Formula; Space group; Case; Functional; Remark; Result
AgSn5Sb4; Fmmm; In on the Sn site (In(Sn)) (next to 1 Ag and 5 Sb), 1 in 15; PBEsol; -; DOS near EF (about ±0.4 eV) 0.482 states/eV per atom
TiVAl2; I4/mmm; -; r2SCAN+D3(BJ)-ATM; -; formation energy -0.37 eV per atom
ordered Mg0.75Hg0.25Te; P-43m; -; HSE06; -; computed band-gap energy 1.98 eV
Be2Zn4SSe5; P3m1; -; HSE06; -; "cell parameter a 3.869 Å; c 19.03 Å"
In3GaAl3N7; R3m; neutral In monovacancy (V(In)) (site 2 of 3), 42-atom cell; r2SCAN; -; "total spin moment ms of the cell 3 μB; largest single-site spin moment (m_max) 0.658 μB"
SrAg2Al5; Immm; -; vdW-DF3-opt2; -; DOS near EF (about ±0.4 eV) 0.306 states/eV per atom
NbSnPt2S8; C2/m; -; r2SCAN+rVV10; -; DOS near EF (about ±0.4 eV) 0.196 states/eV per atom
Sr2Ni3; P-3m1; (10-10) slab, 7.0 Å film; r2SCAN+rVV10; -; specific surface energy 1.24 J m⁻²
Mg2Zn2S3Te; Cm; -; HSE12; -; computed smallest direct gap 2.497 eV
UNI; P4/nmm; -; HSE06+D3(BJ); doubtful; computed band-gap energy 1.01 eV
HfNi2Si2; P4/nmm; -; r2SCAN; -; "cell parameter a 3.693 Å; c 9.742 Å"
Y5Sc4Rh4; I4/m; (101) slab, 11.8 Å film; r2SCAN; -; WF 3.06 eV
SrCaNF; R3m; S substituting for F, 1 in 13; TM; -; "total spin moment ms of the cell 1 μB; largest single-site spin moment (m_max) 0.090 μB"
Ta3WO6; R3; Mo on the Ta site (Mo(Ta)) (site 3 of 3), 1 in 12; PET-OMAD-S (machine-learned potential); -; substitution energy E_sub 0.67 eV
CuMnZrS4; Imma; Te substituting for S (next to 1 Cu, 1 Mn and 2 Zr), 1 in 16; PBEsol; -; substitution energy E_sub 1.48 eV
KMg3CdP3; Pmm2; -; PBEsol; -; atomic volume 23.4 A^3/atom
TiWSi; Pnma; -; TM; -; DOS near EF (about ±0.4 eV) 0.461 states/eV per atom
BaPd3Ge; Imma; neutral Pd monovacancy (V(Pd)) (site 2 of 2), 30-atom cell, from the pure elements; HSE06; doubtful: it includes the strain energy of another functional's geometry; formation energy E_f 1.33 eV
ordered Sn0.25Si0.75; P1; neutral Si monovacancy (V(Si)) (site 5 of 6), 32-atom cell; r2SCAN; -; computed energy of the lowest unoccupied state relative to the highest occupied state 0.000 eV
Mg2Hf3ZrIn2; Fmmm; -; PBEsol; -; formation energy -0.12 eV per atom
La3Al2Sn2; Immm; (100) surface, 4.4 Å film; HSE06; -; WF 3.31 eV
TiMoAlC; P63mc; (11-20) slab, 7.5 Å film; PBEsol; -; WF 3.70 eV
SrCu4As2; P42/mnm; Zn on the Cu site (Zn(Cu)), 1 in 16; r2SCAN-L; doubtful: it includes the strain energy of another functional's geometry; substitution energy E_sub -0.01 eV
CoPtCu4; P-3m1; (10-10) slab, 9.0 Å film; HSE12s; -; net spin moment 0.35 μ_B/atom